Relaxed structures from a DFT study of an adatom of Al on free-standing monolayer SnO

They can include metastable forms and reference structures, such as a clean host or a free molecule. Learned potentials proposed many of the starting structures, and made any amorphous part.

A slab (AlO50Sn50, charge -1), relaxed in r2SCAN+rVV10:
101
Lattice="18.7767 0 0 0 18.7767 0 0 0 18" pbc="T T F"
Sn 13.037 12.917 7.171
Sn 9.588 17.044 7.239
Sn 9.505 2.011 7.35
Sn 1.95 5.603 7.297
Sn 17.008 5.835 7.311
Sn 9.377 13.121 7.254
Sn 13.209 16.842 7.266
Sn 5.558 1.75 7.417
Sn 16.861 1.95 7.378
Sn 13.272 2.101 7.368
Sn 5.532 5.411 7.392
Sn 9.285 5.545 7.429
Sn 13.181 5.791 7.405
Sn 9.169 9.206 7.369
Sn 13.061 9.319 7.393
Sn 5.652 9.36 7.407
Sn 2.136 9.513 7.392
Sn 17.006 9.556 7.407
Sn 5.695 13.287 7.399
Sn 5.665 17.046 7.371
Sn 1.691 1.623 7.463
Sn 16.695 16.806 7.594
Sn 16.946 13.131 7.674
Sn 1.955 13.255 7.726
Sn 1.642 16.75 7.806
O 12.828 14.873 7.95
O 14.919 12.693 8.138
O 9.524 15.127 8.288
O 13.262 0.217 8.418
O 7.558 1.872 8.416
O 1.784 3.623 8.388
O 16.992 3.946 8.427
O 5.566 7.33 8.432
O 2.074 7.555 8.406
O 11.033 9.204 8.45
O 0.241 9.465 8.448
O 9.202 11.149 8.351
O 5.726 11.363 8.449
O 7.707 17.084 8.377
O 16.709 0.008 8.485
O 9.595 0.16 8.463
O 11.416 2.094 8.504
O 0.143 5.745 8.483
O 11.237 5.688 8.492
O 15.154 5.859 8.471
O 15.055 9.433 8.464
O 11.118 12.958 8.509
O 7.594 13.274 8.533
O 5.808 15.238 8.519
O 3.744 16.99 8.523
O 11.441 17.042 8.479
O 3.562 1.639 8.551
O 15.112 2.105 8.635
O 5.469 3.508 8.646
O 13.271 3.995 8.613
O 7.342 5.396 8.572
O 3.684 5.46 8.608
O 9.161 7.331 8.636
O 17.071 7.68 8.555
O 12.926 11.046 8.626
O 5.679 0.013 8.729
O 18.617 1.846 8.66
O 9.401 3.766 8.698
O 13.134 7.568 8.713
O 7.367 9.274 8.718
O 3.951 9.398 8.714
O 2.158 11.299 8.682
O 17.055 11.244 8.801
O 3.953 13.326 8.751
O 14.833 16.848 8.752
O 1.591 18.602 8.897
O 0.257 13.069 9.046
O 16.648 14.727 9.041
O 18.339 16.797 9.028
O 2.004 15.112 9.133
Sn 11.399 14.956 9.496
Sn 11.438 0.113 9.627
Sn 0.195 7.6 9.639
Sn 7.751 15.192 9.589
Sn 7.694 0.05 9.661
Sn 14.939 0.132 9.746
Sn 3.582 3.576 9.715
Sn 0.007 3.839 9.653
Sn 15.158 3.998 9.709
Sn 3.797 7.434 9.712
Sn 11.148 7.48 9.742
Sn 15.13 7.655 9.718
Sn 11.058 11.142 9.655
Sn 7.514 11.309 9.681
Sn 14.89 11.277 9.67
Sn 7.449 3.604 9.757
Sn 11.347 3.866 9.75
Sn 7.331 7.34 9.765
Sn 3.969 11.339 9.843
Sn 3.715 18.7 9.838
Sn 18.471 0.051 9.939
Sn 0.171 11.109 9.892
Sn 4.06 15.173 9.895
Al 17.662 15.637 10.265
Sn 14.973 15.368 10.351
Sn 1.043 14.108 10.829

A slab (AlO50Sn50, charge -1), relaxed in r2SCAN+rVV10:
101
Lattice="18.7767 0 0 0 18.7767 0 0 0 18" pbc="T T F"
Sn 1.696 16.923 6.998
Sn 5.702 1.741 7.241
Sn 1.792 2.003 7.155
Sn 5.622 16.952 7.185
Sn 16.717 2.194 7.328
Sn 2.047 5.663 7.328
Sn 12.901 5.771 7.29
Sn 16.822 5.763 7.299
Sn 16.963 9.303 7.341
Sn 12.956 9.417 7.281
Sn 13.296 13.126 7.299
Sn 13.163 16.838 7.252
Sn 9.615 1.633 7.401
Sn 13.245 1.853 7.396
Sn 5.83 5.488 7.35
Sn 9.388 5.544 7.364
Sn 9.223 9.575 7.369
Sn 9.256 13.341 7.355
Sn 16.581 17.098 7.424
Sn 2.121 9.269 7.49
Sn 5.661 9.511 7.51
Sn 17.123 12.912 7.544
Sn 5.268 13.345 7.543
Sn 9.375 16.879 7.454
Sn 1.811 13.125 7.576
O 3.621 17.41 7.698
O 1.554 0.115 8.202
O 1.904 15.191 8.154
O 16.75 0.282 8.344
O 7.67 1.697 8.348
O 3.68 1.836 8.254
O 12.977 3.848 8.318
O 0.035 5.695 8.321
O 14.79 5.796 8.349
O 9.24 7.558 8.337
O 14.905 9.326 8.327
O 18.634 2.155 8.364
O 5.875 7.408 8.429
O 0.125 9.116 8.368
O 13.038 11.221 8.447
O 7.338 13.292 8.434
O 11.451 13.332 8.423
O 16.826 14.8 8.447
O 13.59 15.136 8.404
O 5.552 15.244 8.444
O 11.4 16.791 8.429
O 18.475 17.01 8.372
O 5.663 0.004 8.542
O 5.762 3.519 8.5
O 9.597 3.493 8.49
O 1.922 3.82 8.479
O 3.993 5.498 8.477
O 12.883 7.628 8.532
O 11.027 9.513 8.528
O 9.352 11.564 8.528
O 15.091 12.85 8.521
O 16.755 4.028 8.605
O 7.661 5.403 8.639
O 16.829 7.492 8.594
O 7.563 16.962 8.591
O 13.613 18.384 8.621
O 11.6 1.611 8.694
O 14.925 2.103 8.66
O 11.108 5.684 8.655
O 2.104 7.361 8.695
O 7.499 9.589 8.727
O 2.002 10.987 8.74
O 16.979 10.972 8.722
O 5.492 11.429 8.702
O 9.382 15.037 8.71
O 9.578 18.672 8.735
O 3.987 9.24 8.791
O 0.102 12.89 8.913
O 3.483 13.226 8.994
Sn 3.592 18.676 9.351
Sn 18.688 0.211 9.481
O 16.111 16.827 9.549
Sn 3.827 3.588 9.588
Sn 0.008 3.913 9.609
Sn 14.867 7.571 9.618
Sn 11.23 11.414 9.637
Al 17.794 15.849 9.574
Sn 7.632 3.492 9.657
Sn 11.327 3.715 9.709
Sn 14.848 4.005 9.663
Sn 0.065 7.42 9.668
Sn 7.573 7.491 9.697
Sn 11.056 7.631 9.686
Sn 14.978 11.058 9.678
Sn 11.317 15.008 9.696
Sn 7.255 15.125 9.711
Sn 7.499 18.762 9.729
Sn 4.004 7.326 9.767
Sn 7.434 11.532 9.756
Sn 15.1 14.701 9.834
Sn 11.497 18.574 9.789
Sn 15.224 0.09 9.924
Sn 0.095 10.918 9.894
Sn 3.73 11.255 9.978
Sn 2.856 15.097 10.042
Sn 0.239 13.934 11.002

A slab (AlO50Sn50, charge -1), relaxed in HSE06:
101
Lattice="18.8887 0 0 0 18.8887 0 0 0 18" pbc="T T F"
Sn 1.922 2.042 7.137
Sn 16.877 17.21 7.233
Sn 17.008 1.901 7.371
Sn 9.476 13.174 7.44
Sn 13.199 17.037 7.41
Sn 9.313 17.141 7.388
Sn 13.307 1.837 7.501
Sn 5.57 1.908 7.46
Sn 9.493 2.032 7.475
Sn 13.306 5.717 7.548
Sn 16.997 5.706 7.474
Sn 1.931 5.907 7.454
Sn 5.693 13.143 7.537
Sn 5.564 5.629 7.604
Sn 9.466 5.56 7.608
Sn 9.438 9.283 7.596
Sn 5.762 9.373 7.61
Sn 5.602 17.159 7.561
Sn 13.23 9.41 7.674
Sn 1.88 9.539 7.718
Sn 16.957 9.7 7.727
Sn 13.181 13.208 7.661
Sn 1.571 16.785 7.82
Sn 1.94 13.137 7.866
O 0.1 2.151 8.119
O 2.1 3.883 8.156
Sn 17.074 13.466 8.261
O 18.401 16.284 8.311
O 7.534 2.146 8.422
O 9.406 15.165 8.441
O 17.093 0.034 8.503
O 13 15.256 8.541
O 15.226 16.864 8.544
O 11.176 17.163 8.469
O 5.787 0.179 8.607
O 9.353 0.186 8.569
O 3.35 1.601 8.641
O 16.973 3.735 8.638
O 13.323 3.779 8.573
O 0.03 5.672 8.572
O 17.009 7.604 8.583
O 9.476 11.265 8.582
O 7.633 13.186 8.612
O 5.747 15.083 8.578
O 15.107 1.823 8.702
O 11.461 1.869 8.665
O 5.369 3.659 8.735
O 7.459 5.469 8.695
O 11.445 5.651 8.696
O 15.178 5.685 8.716
O 3.882 9.402 8.714
O 5.81 11.256 8.728
O 7.547 17.08 8.723
O 13.287 18.76 8.718
O 3.701 5.825 8.771
O 9.399 7.338 8.799
O 5.744 7.499 8.775
O 11.254 9.283 8.781
O 13.097 11.229 8.818
O 11.273 13.226 8.761
O 9.564 3.769 8.868
O 13.297 7.562 8.851
O 1.812 7.705 8.858
O 7.655 9.341 8.858
O 15.131 9.51 8.879
O 18.779 9.562 8.876
O 3.917 13.117 8.853
O 3.94 17.089 8.874
O 2.108 15.046 8.989
O 1.984 11.23 9.053
O 14.737 13.306 9.105
O 16.891 11.519 9.158
O 0.171 13.128 9.197
O 1.432 18.212 9.339
Sn 0.047 3.661 9.589
Sn 3.523 3.676 9.74
Sn 7.613 15.126 9.734
Sn 11.184 15.249 9.708
Sn 11.298 0.001 9.761
Sn 7.535 0.137 9.768
Sn 15.158 3.727 9.821
Sn 15.196 18.798 9.784
Sn 7.494 3.696 9.854
Sn 11.495 3.745 9.859
Sn 7.557 7.421 9.949
Sn 11.352 7.45 9.942
Sn 15.205 7.544 9.913
Sn 18.802 7.528 9.869
Sn 3.795 7.6 9.949
Sn 7.656 11.325 9.854
Sn 11.229 11.293 9.893
O 16.781 14.782 9.902
Sn 3.942 11.283 10.024
Sn 4.065 15.158 9.95
Sn 3.371 18.83 9.995
Sn 14.941 11.366 10.133
Sn 14.74 15.24 10.104
Al 18.031 16.053 10.081
Sn 0.043 11.234 10.241
Sn 18.469 18.772 10.348
Sn 1.073 14.336 10.863

A slab (AlO50Sn50, charge -1), relaxed in HSE06:
101
Lattice="18.8887 0 0 0 18.8887 0 0 0 18" pbc="T T F"
Sn 13.06 12.957 7.156
Sn 9.437 13.199 7.248
Sn 13.287 16.878 7.223
Sn 9.669 17.136 7.226
Sn 9.566 2.005 7.304
Sn 13.359 2.145 7.322
Sn 16.989 2.053 7.34
Sn 1.974 5.659 7.319
Sn 17.142 5.9 7.332
Sn 9.186 9.247 7.335
Sn 5.721 17.14 7.338
Sn 1.679 1.642 7.431
Sn 5.585 1.724 7.38
Sn 5.54 5.426 7.369
Sn 9.304 5.546 7.379
Sn 13.255 5.826 7.375
Sn 13.108 9.335 7.38
Sn 5.681 9.418 7.406
Sn 2.159 9.566 7.427
Sn 17.124 9.613 7.437
Sn 5.728 13.373 7.396
Sn 16.769 17.027 7.456
Sn 1.694 16.823 7.731
Sn 16.941 13.222 7.757
Sn 1.958 13.308 7.758
O 12.878 14.928 7.906
O 14.931 12.677 8.107
O 16.802 0.062 8.341
O 9.238 11.204 8.307
O 9.596 15.222 8.278
O 7.776 17.191 8.347
O 9.681 0.162 8.427
O 13.365 0.265 8.36
O 7.6 1.852 8.353
O 11.491 2.126 8.434
O 1.802 3.643 8.361
O 17.124 4.012 8.445
O 11.273 5.704 8.421
O 15.248 5.907 8.436
O 5.601 7.358 8.392
O 2.113 7.611 8.446
O 11.041 9.21 8.408
O 15.136 9.458 8.446
O 5.764 11.448 8.441
O 3.769 17.102 8.431
O 3.542 1.603 8.509
O 7.348 5.379 8.53
O 0.179 5.798 8.508
O 0.256 9.525 8.474
O 11.176 13.005 8.512
O 7.648 13.365 8.507
O 5.852 15.342 8.492
O 11.549 17.148 8.452
O 18.729 1.87 8.641
O 15.227 2.168 8.579
O 5.474 3.473 8.596
O 9.437 3.765 8.641
O 13.349 4.039 8.583
O 3.718 5.479 8.614
O 9.164 7.33 8.569
O 17.19 7.727 8.585
O 12.951 11.028 8.629
O 5.713 -0.002 8.702
O 13.182 7.589 8.692
O 7.4 9.322 8.704
O 4.012 9.45 8.733
O 2.209 11.349 8.689
O 3.974 13.423 8.749
O 14.965 16.946 8.65
O 17.156 11.311 8.812
O 1.539 18.65 8.817
O 18.301 16.842 8.91
O 0.335 13.14 9.126
O 2.021 15.251 9.123
O 16.654 14.595 9.289
Sn 11.481 15.035 9.478
Sn 7.752 0.048 9.611
Sn 11.542 0.125 9.564
Sn 15.048 0.168 9.647
Sn 0.034 3.864 9.646
Sn 11.082 11.165 9.626
Sn 7.562 11.373 9.647
Sn 7.804 15.287 9.555
Sn 3.603 3.565 9.675
Sn 7.48 3.588 9.694
Sn 11.395 3.886 9.683
Sn 15.242 4.045 9.675
Sn 7.361 7.356 9.715
Sn 3.854 7.474 9.709
Sn 11.169 7.485 9.68
Sn 0.212 7.658 9.661
Sn 15.202 7.686 9.695
Sn 14.916 11.286 9.652
Sn 18.559 0.004 9.845
Sn 4.011 11.407 9.836
Sn 3.733 18.781 9.769
Sn 0.155 11.185 9.917
Sn 4.078 15.273 9.865
Al 17.72 15.715 10.217
Sn 15.054 15.601 10.41
Sn 1.048 14.299 10.844

A slab (AlO50Sn50, charge -2, net moment 1 μB), relaxed in r2SCAN+rVV10:
101
Lattice="18.7767 0 0 0 18.7767 0 0 0 18" pbc="T T F"
Sn 2.132 16.958 7.076
Sn 16.705 1.7 7.197
Sn 1.973 1.793 7.16
Sn 12.889 1.982 7.21
Sn 5.839 16.874 7.234
Sn 16.917 16.929 7.209
Sn 5.903 1.992 7.253
Sn 16.895 5.421 7.275
Sn 1.825 5.493 7.273
Sn 5.614 5.713 7.318
Sn 13.189 5.665 7.315
Sn 9.413 5.9 7.317
Sn 9.376 9.383 7.327
Sn 9.315 12.912 7.254
Sn 5.457 13.002 7.331
Sn 9.431 16.788 7.331
Sn 9.438 1.994 7.373
Sn 5.377 9.35 7.388
Sn 17.011 9.436 7.404
Sn 13.412 9.452 7.38
Sn 13.296 13.098 7.412
Sn 1.767 9.392 7.455
Sn 1.763 13.284 7.545
Sn 13.103 16.905 7.545
Sn 17.137 13.46 7.713
O 0.104 17.305 7.724
O 12.613 0.087 8.105
O 14.797 2.055 8.06
O 0.044 1.677 8.25
O 5.941 0.101 8.31
O 3.979 1.917 8.256
O 11.22 12.916 8.327
O 5.686 14.908 8.317
O 2.158 15.248 8.283
O 2.146 0.004 8.407
O 16.918 3.498 8.428
O 1.9 3.575 8.409
O 9.401 4.056 8.401
O 3.699 5.522 8.429
O 7.51 5.877 8.447
O 11.303 5.911 8.43
O 1.779 7.348 8.447
O 16.934 7.358 8.361
O 7.351 9.355 8.357
O 11.453 9.435 8.362
O 7.406 12.892 8.397
O 9.291 14.769 8.361
O 4.087 17.03 8.41
O 9.415 18.732 8.396
O 5.779 3.865 8.475
O 12.947 3.861 8.507
O 18.748 5.402 8.461
O 15.074 5.467 8.478
O 13.376 7.554 8.485
O 16.696 18.67 8.458
O 7.694 2.027 8.631
O 5.45 7.502 8.581
O 9.347 11.096 8.597
O 5.426 11.161 8.588
O 13.37 11.304 8.626
O 17.087 11.372 8.551
O 3.658 13.118 8.642
O 11.185 16.652 8.597
O 7.588 16.794 8.56
O 9.413 7.716 8.673
O 3.547 9.313 8.68
O 18.743 9.268 8.678
O 15.255 9.423 8.661
O 1.757 11.246 8.658
O 15.244 13.256 8.677
O 13.052 14.704 8.743
O 11.049 2.051 8.754
O 16.822 15.482 8.814
O 0.104 13.323 9.036
O 14.389 16.921 9.2
Sn 0.158 18.629 9.356
Sn 4.015 0.071 9.513
Sn 14.941 3.534 9.545
Sn 18.767 3.46 9.547
Sn 11.231 0.039 9.644
Sn 3.803 3.664 9.555
Sn 18.723 7.293 9.646
Sn 11.325 11.212 9.634
Sn 7.458 14.839 9.572
Sn 3.787 15.15 9.624
Sn 7.633 18.774 9.637
Sn 7.6 3.954 9.657
Sn 11.191 3.974 9.699
Sn 3.592 7.38 9.703
Sn 15.18 7.393 9.656
Sn 7.428 7.624 9.685
Sn 11.406 7.657 9.653
Sn 7.39 11.15 9.651
Sn 11.109 14.774 9.658
Sn 3.61 11.27 9.823
Sn 15.236 11.329 9.788
Sn 0.009 11.223 9.911
Sn 14.762 14.985 9.992
Sn 15.542 18.336 10.265
Al 17.445 16.115 10.417
Sn 0.659 14.346 10.924

A slab (AlO50Sn50, charge -2, net moment 1 μB), relaxed in r2SCAN+rVV10:
101
Lattice="18.7767 0 0 0 18.7767 0 0 0 18" pbc="T T F"
Sn 5.705 12.999 7.519
Sn 9.26 12.96 7.545
Sn 12.788 12.98 7.532
Sn 16.37 13.386 7.517
Sn 17.445 16.674 7.5
Sn 2.238 17.066 7.543
Sn 9.316 17.05 7.517
Sn 9.443 2.141 7.632
Sn 5.58 9.128 7.629
Sn 9.383 9.118 7.647
Sn 2.072 13.167 7.597
Sn 12.953 16.876 7.597
Sn 5.762 17.084 7.552
Sn 16.907 1.578 7.663
Sn 1.767 1.783 7.735
Sn 13.295 1.784 7.701
Sn 5.639 2.148 7.652
Sn 1.607 5.639 7.734
Sn 5.477 5.619 7.713
Sn 9.546 5.649 7.712
Sn 13.417 5.629 7.732
Sn 16.904 5.634 7.699
Sn 1.732 9.489 7.703
Sn 13.258 9.479 7.73
Sn 16.895 9.691 7.667
O 12.29 14.928 8.068
O 2.73 15.115 8.079
O 5.813 15.037 8.432
O 9.208 15.006 8.423
O 7.511 5.635 8.642
O 5.78 0.301 8.712
O 9.307 0.253 8.651
O 16.932 3.634 8.674
O 16.877 7.639 8.673
O 11.291 9.255 8.75
O 5.715 11.015 8.65
O 9.244 10.965 8.707
O 14.595 13.322 8.721
O 16.889 15.042 8.669
O 0.428 16.725 8.726
O 3.734 2.012 8.758
O 11.303 2.003 8.765
O 7.555 2.239 8.775
O 1.62 3.645 8.84
O 13.385 3.658 8.832
O 1.636 7.617 8.831
O 13.406 7.622 8.841
O 7.468 9.03 8.771
O 3.721 9.266 8.763
O 16.916 11.793 8.779
O 3.945 12.958 8.77
O 7.491 12.979 8.82
O 7.534 17.064 8.824
O 11.08 17.089 8.763
O 16.874 18.258 8.761
O 18.614 1.598 8.947
O 15.199 1.65 8.89
O 3.426 5.618 8.864
O 11.595 5.653 8.861
O 18.602 9.633 8.897
O 10.985 12.891 8.852
O 4.04 17.15 8.863
O 1.985 0.07 9.044
O 13.109 0.095 8.966
O 5.51 3.929 9.033
O 9.548 3.956 9.006
O 15.174 5.62 9.03
O 18.631 5.65 9.037
O 5.475 7.314 9.005
O 9.511 7.341 9.03
O 15.187 9.667 8.95
O 1.921 11.178 8.971
O 13.041 11.196 9.032
O 0.675 13.488 9.108
O 14.321 16.55 9.132
Sn 7.514 15.021 9.796
Sn 11.025 14.989 9.771
Sn 3.997 15.053 9.779
Sn 11.196 0.111 9.948
Sn 7.565 0.217 9.911
Sn 7.461 11.051 9.907
Sn 3.919 0.172 10.02
Sn 15.191 3.57 10.014
Sn 18.617 3.624 10.035
Sn 3.561 3.777 10.034
Sn 11.478 3.773 10.025
Sn 7.541 3.932 10.034
Sn 7.482 7.338 10.032
Sn 3.546 7.497 10.025
Sn 11.462 7.493 10.031
Sn 15.187 7.641 10.034
Sn 18.612 7.699 10.017
Sn 11.108 11.096 10.01
Sn 3.835 11.156 9.951
Sn 0.012 11.661 10.038
Sn 15.015 18.377 10.039
Sn 14.986 11.532 10.058
Sn 0.034 18.511 10.062
Sn 14.223 14.841 10.4
Sn 0.784 15.18 10.4
Al 16.887 15.08 10.5

A slab (AlO50Sn50, charge -2, net moment 1 μB), relaxed in HSE06:
101
Lattice="18.8887 0 0 0 18.8887 0 0 0 18" pbc="T T F"
Sn 2.219 17.095 7.037
Sn 2.052 1.877 7.149
Sn 17.129 17.066 7.149
Sn 16.809 1.725 7.153
Sn 12.935 1.963 7.204
Sn 5.862 16.961 7.243
Sn 5.956 2.048 7.253
Sn 16.948 5.429 7.263
Sn 1.837 5.558 7.266
Sn 13.243 5.66 7.297
Sn 5.689 5.812 7.313
Sn 9.496 5.966 7.314
Sn 9.461 9.482 7.332
Sn 5.477 13.045 7.337
Sn 9.374 13.012 7.287
Sn 9.467 2.004 7.41
Sn 1.734 9.407 7.445
Sn 5.425 9.41 7.386
Sn 17.069 9.49 7.406
Sn 13.515 9.551 7.375
Sn 9.468 16.863 7.38
Sn 13.383 13.264 7.483
Sn 1.763 13.357 7.524
Sn 17.258 13.573 7.715
Sn 13.177 17.065 7.653
O 0.196 17.477 7.658
O 14.875 2.09 7.939
O 12.657 0.121 8.216
O 0.125 1.732 8.213
O 2.233 15.334 8.174
O 5.971 0.123 8.264
O 4.051 2.004 8.27
O 16.964 7.361 8.339
O 7.43 9.438 8.335
O 5.683 14.954 8.313
O 2.236 0.062 8.361
O 17.009 3.484 8.421
O 1.95 3.664 8.402
O 9.456 4.109 8.377
O 18.822 5.425 8.406
O 3.753 5.618 8.386
O 7.6 5.974 8.439
O 11.389 5.954 8.428
O 13.47 7.596 8.402
O 11.582 9.538 8.37
O 7.435 12.946 8.394
O 11.281 13.043 8.357
O 9.301 14.857 8.406
O 4.135 17.139 8.442
O 9.428 18.806 8.432
O 16.838 18.799 8.392
O 12.95 3.807 8.466
O 5.853 3.964 8.451
O 15.106 5.435 8.464
O 1.756 7.372 8.478
O 17.174 11.439 8.53
O 7.72 2.062 8.644
O 5.521 7.588 8.6
O 3.55 9.341 8.62
O 1.726 11.248 8.629
O 5.447 11.201 8.602
O 9.433 11.181 8.613
O 13.488 11.442 8.613
O 3.637 13.143 8.618
O 11.247 16.713 8.623
O 7.575 16.875 8.58
O 9.524 7.808 8.654
O 18.797 9.276 8.655
O 15.327 9.49 8.681
O 15.396 13.409 8.715
O 17.03 15.636 8.738
O 10.985 2.045 8.857
O 13.142 14.749 8.939
O 0.122 13.391 9.035
O 14.502 17.027 9.271
Sn 0.24 18.796 9.283
Sn 4.072 0.105 9.492
Sn 15.006 3.501 9.494
Sn 18.886 3.5 9.507
Sn 3.863 3.764 9.531
Sn 7.659 4.023 9.636
Sn 18.779 7.308 9.618
Sn 15.226 7.42 9.62
Sn 11.514 7.723 9.618
Sn 7.438 11.214 9.642
Sn 11.419 11.311 9.63
Sn 7.455 14.909 9.577
Sn 3.785 15.22 9.584
Sn 7.629 18.882 9.628
Sn 11.216 0.071 9.706
Sn 11.231 3.996 9.696
Sn 3.621 7.441 9.681
Sn 7.517 7.712 9.669
Sn 11.149 14.867 9.718
Sn 3.589 11.299 9.786
Sn 15.344 11.43 9.777
Sn 18.878 11.275 9.877
Sn 14.893 15.098 10.049
Sn 15.758 18.435 10.254
Al 17.621 16.23 10.35
Sn 0.632 14.389 10.963

A slab (AlO50Sn50, net moment 1 μB), relaxed in r2SCAN+rVV10:
101
Lattice="18.7767 0 0 0 18.7767 0 0 0 18" pbc="T T F"
Sn 1.896 12.892 6.797
Sn 1.88 17.126 6.791
Sn 16.97 13.096 6.989
Sn 16.98 16.917 6.986
Sn 5.569 13.176 7.143
Sn 5.553 16.872 7.139
Sn 9.406 1.678 7.197
Sn 13.166 1.701 7.198
Sn 5.644 1.905 7.171
Sn 16.896 1.962 7.2
Sn 1.836 2.104 7.212
Sn 5.749 5.622 7.205
Sn 9.477 5.615 7.153
Sn 13.075 5.627 7.183
Sn 1.857 9.163 7.217
Sn 16.884 9.307 7.204
Sn 5.671 9.351 7.179
Sn 9.399 9.571 7.202
Sn 13.136 9.557 7.202
Sn 1.872 5.64 7.31
Sn 16.776 5.644 7.272
Sn 9.336 13.274 7.313
Sn 13.183 13.258 7.258
Sn 9.339 16.79 7.312
Sn 13.201 16.784 7.256
O 1.808 15.005 7.495
O 0.157 13.132 8.078
O 17.214 15 8.122
O 0.153 16.873 8.088
O 1.841 0.172 8.183
O 9.474 3.617 8.237
O 9.47 7.614 8.226
O 1.866 11.08 8.209
O 16.986 11.271 8.224
O 3.585 13.083 8.162
O 3.563 16.949 8.159
O 17.002 18.758 8.199
O 3.776 1.995 8.341
O 13.075 3.63 8.257
O 13.053 7.625 8.255
O 3.811 9.267 8.344
O 5.57 11.288 8.275
O 15.195 13.218 8.255
O 15.216 16.805 8.259
O 5.537 18.754 8.278
O 11.288 1.652 8.365
O 7.519 1.781 8.357
O 15.034 1.798 8.393
O 18.726 2.023 8.395
O 5.766 3.769 8.385
O 3.869 5.631 8.359
O 7.696 5.613 8.381
O 11.265 5.617 8.443
O 18.685 5.648 8.386
O 5.785 7.475 8.38
O 18.732 9.244 8.375
O 7.535 9.468 8.385
O 15.003 9.468 8.387
O 11.262 9.599 8.386
O 7.361 13.247 8.393
O 11.271 13.255 8.402
O 5.354 15.027 8.397
O 7.353 16.817 8.379
O 11.285 16.803 8.391
O 16.758 3.815 8.459
O 14.819 5.638 8.451
O 16.749 7.471 8.474
O 9.327 11.433 8.48
O 13.207 11.433 8.454
O 9.333 18.617 8.499
O 13.241 18.606 8.453
O 1.881 3.861 8.573
O 1.897 7.418 8.582
Al 0.247 15.002 8.588
O 9.308 15.037 8.636
O 13.268 15.022 8.573
Sn 3.339 15.017 9.13
Sn 3.653 0.025 9.425
Sn 3.683 11.235 9.433
Sn 0.064 11.343 9.416
Sn 0.058 18.688 9.409
Sn 11.268 3.637 9.489
Sn 7.637 3.699 9.507
Sn 7.646 7.534 9.51
Sn 11.255 7.603 9.491
Sn 15.142 11.356 9.502
Sn 15.341 15.012 9.48
Sn 15.169 18.678 9.498
Sn 14.887 3.71 9.56
Sn 3.855 3.793 9.587
Sn 18.69 3.806 9.63
Sn 3.872 7.467 9.589
Sn 18.694 7.477 9.631
Sn 14.87 7.559 9.562
Sn 7.41 11.331 9.555
Sn 11.276 11.4 9.604
Sn 7.306 15.034 9.635
Sn 11.297 18.646 9.601
Sn 7.397 18.716 9.551
Sn 11.309 15.031 9.679
Sn 1.366 14.98 11.209

A slab (AlO50Sn50, net moment 1 μB), relaxed in HSE06:
101
Lattice="18.8887 0 0 0 18.8887 0 0 0 18" pbc="T T F"
Sn 1.912 12.986 6.794
Sn 1.9 17.22 6.795
Sn 17.099 13.182 6.979
Sn 17.1 17.015 6.981
Sn 5.588 13.252 7.13
Sn 5.578 16.976 7.132
Sn 9.472 1.684 7.195
Sn 13.245 1.703 7.196
Sn 5.696 1.921 7.164
Sn 16.993 1.97 7.19
Sn 1.848 2.12 7.193
Sn 5.809 5.655 7.192
Sn 9.551 5.654 7.159
Sn 13.144 5.665 7.183
Sn 16.86 5.675 7.247
Sn 1.87 9.21 7.188
Sn 5.714 9.402 7.164
Sn 16.988 9.363 7.183
Sn 9.46 9.635 7.195
Sn 13.221 9.625 7.192
Sn 13.278 13.335 7.235
Sn 13.292 16.879 7.238
Sn 1.89 5.669 7.274
Sn 9.385 13.35 7.29
Sn 9.392 16.884 7.291
O 1.83 15.102 7.502
O 0.175 13.216 8.071
O 17.343 15.094 8.105
O 0.168 16.979 8.078
O 1.855 0.192 8.168
O 9.549 3.631 8.225
O 13.147 3.64 8.239
O 9.541 7.675 8.216
O 13.129 7.69 8.237
O 1.878 11.129 8.173
O 17.11 11.338 8.195
O 5.597 11.35 8.249
O 3.601 13.158 8.155
O 15.31 13.303 8.224
O 15.322 16.898 8.233
O 3.586 17.06 8.157
O 17.115 18.869 8.184
O 7.58 1.787 8.348
O 3.811 2.021 8.308
O 3.908 5.661 8.315
O 18.79 5.677 8.328
O 3.839 9.306 8.308
O 18.845 9.276 8.336
O 5.576 18.873 8.26
O 11.359 1.64 8.358
O 15.123 1.798 8.38
O 18.834 2.058 8.359
O 5.827 3.797 8.366
O 16.84 3.844 8.432
O 7.769 5.649 8.374
O 11.341 5.657 8.448
O 14.887 5.673 8.437
O 5.839 7.514 8.358
O 16.837 7.506 8.437
O 7.584 9.531 8.367
O 15.102 9.535 8.363
O 11.335 9.682 8.364
O 13.303 11.517 8.433
O 7.391 13.329 8.361
O 11.342 13.337 8.356
O 5.369 15.117 8.372
O 7.388 16.91 8.353
O 11.356 16.89 8.354
O 13.329 18.698 8.435
O 1.899 3.893 8.537
O 1.914 7.446 8.538
O 9.376 11.516 8.459
O 13.358 15.106 8.539
O 9.388 18.708 8.476
Al 0.259 15.097 8.584
O 9.36 15.121 8.602
Sn 3.372 15.107 9.115
Sn 3.682 0.043 9.396
Sn 3.703 11.285 9.394
Sn 0.076 11.4 9.379
Sn 15.434 15.098 9.445
Sn 0.067 18.802 9.383
Sn 7.697 3.722 9.484
Sn 11.343 3.652 9.47
Sn 14.973 3.733 9.531
Sn 3.883 3.825 9.543
Sn 3.897 7.501 9.541
Sn 7.699 7.586 9.485
Sn 14.963 7.609 9.528
Sn 11.331 7.667 9.469
Sn 7.452 11.404 9.52
Sn 15.248 11.429 9.465
Sn 7.449 18.819 9.52
Sn 15.265 18.782 9.469
Sn 18.801 3.842 9.58
Sn 18.807 7.506 9.576
Sn 11.349 11.486 9.566
Sn 7.353 15.119 9.596
Sn 11.38 15.113 9.629
Sn 11.368 18.733 9.568
Sn 1.378 15.096 11.206
